Computed values

isolated W adatom on a pseudomorphic Re monolayer on Ru(0001) / PBEsol (remark: not checked against measurements; the added element's arrangement is assumed) / activation energy for adatom hopping along the easiest direction 0.533 eV
clean (110) surface of molybdenum, reaction C4H9S* → C4H9* + S* at a full inhibitor layer of butanethiol (bound by BuSH → C4H9S* + ½ H2; 5.9 per nm²), surface cell area 1.54 nm² / transition-state theory on optB88-vdW//r²SCAN+rVV10 (remark: r2SCAN+rVV10 missed its lab check on layers' densities and losses; a structure isn't fully relaxed; the products may lie far above their lowest places) / log10 of the backward rate constant (s⁻¹) at 250 °C 6.7
B20 cobalt monosilicide, Pd(Co) / PBEsol (remark: not checked against measurements) / V_rel 6.0 Å³ / slope of the defect formation energy versus biaxial strain in the (001) plane (tensile positive) -111 meV/% / slope of defect formation energy vs. axial tensile strain, uniaxial stress in the [100] direction -40 meV/%
hydroxylated monoclinic ZrO2 (-111) surface with a bridging OH density of 4.5 nm⁻², reaction O-H* + Ru(EtCp)2 → O-Ru(EtCp)* + EtCpH (Ru(EtCp)2 = bis(ethylcyclopentadienyl)ruthenium) at a full inhibitor layer of aniline (bound by aniline + OH* → C6H6N* + H2O; 2.3 per nm²), less one molecule per cell,, surface cell area 1.33 nm² / rev-vdW-DF2//r²SCAN+rVV10 (remark: not checked against measurements; an unconfirmed saddle) / transition-state energy relative to the separated reactants 1.24 eV / activation energy from the adsorbed state 2.28 eV / change in transition-state energy on inhibition, inhibited minus uninhibited, most favourable site on each surface 0.36 eV
splitting of surface-bound SiHN(C(CH3)(NCH(CH3)2))(CH(CH3)2) into surface-bound SiH and N,N'-diisopropylacetamidinate fragments on the Si-terminated (111) face of NiSi2, iPr-amd: N,N'-diisopropylacetamidinate / RPBE//rev-vdW-DF2 (remark: the saddle has no imaginary mode on a rigid slab; the saddle is mainly another motion than the bond's breaking) / forward barrier Ea,fwd, referenced to the adsorbed reactant 0.71 eV
Cu (copper) in Fm-3m, Ar at a vacancy trap site / PBEsol on rescaled r²SCAN geometries (remark: not checked against measurements; the small cell strains the interstitial, raising its energy) / log₁₀ cv for 50% Ar trapping at 100 °C (cv in vacancies per host atom) -60.1 / log₁₀ cv for 50% Ar trapping at 400 °C (cv in vacancies per host atom) -32.9 / log₁₀ cv for 50% Ar trapping at 800 °C (cv in vacancies per host atom) -20.3
ZrO2 in the tetragonal P42/nmc structure with Y replacing 6.25% of the cations and F replacing 3.12% of the anions, zero stress, one Zr30Y2O62F2 special quasirandom structure (SQS) / HSE06 (remark: not checked against measurements) / short lattice constant of the pseudocubic cell 5.097 Å / intermediate axis length of the pseudocubic unit cell 5.100 Å / longest pseudocubic lattice parameter 5.220 Å
NH3-assisted In-As hydrolysis step in aqueous etching of InAs (modeled by the In(OH)2(H2O)-AsH2 cluster), 3 added explicit waters, c(etchant) = 1 mol/L, via initial addition of the new group to the metal / PBE0-D3(BJ)/SMD//B3LYP-D4 (remark: this method missed its lab check; the change with temperature is unreliable; the metal has fewer neighbors than in many solids, so may react far more easily than its film; the metal may hold too few waters; ωB97M-V's barriers on metals are below measured ones) / log10 of the reaction rate per bond in 1/s from the Eyring equation at 80 °C with 1 M etchant -2.9